Ti2Ta2Zn in Fmmm, (100) facet, 3.5 Å film by r2SCAN+SOC → computed E_gap 0.00 eV
Sc2RuNi in P4/mmm, (110) facet, 6.7 Å film by HSE06 hybrid DFT → computed E_gap 0.00 eV
TaNbCr2B4 in Cm by TASK → computed E_gap 0.00 eV
MgLaCu2 in P63/mmc, (10-10) facet, 11.9 Å film by BLYP → computed E_gap 0.00 eV
K2NiF4-type C2S by PBE0 → computed E_gap 6.89 eV
YHOSe in P21/m, (100) surface, 5.1 Å film by r2SCAN+D3(BJ)-ATM → computed E_gap 2.96 eV
IrCo7Ni2 in C2/m, (100) facet, 18.7 Å film by HSE06 hybrid DFT → computed E_gap 0.00 eV
Ge6SnTe8 in R-3, sheet, 1 layer by N12 → computed E_gap 0.16 eV
W3RuIr2 in P4/mmm, (101) facet, 5.4 Å film by r2SCAN+SOC → computed E_gap 0.00 eV
RuCu, (11-20) film, about 8 Å thick by r2SCAN meta-GGA → computed E_gap 0.00 eV
Cs2RbFeF6 in Fm-3m, (110) facet, 6.5 Å film by HSE06 hybrid DFT → computed E_gap 5.33 eV
NbCr6Ge6 in P6/mmm by SCAN → computed E_gap 0.00 eV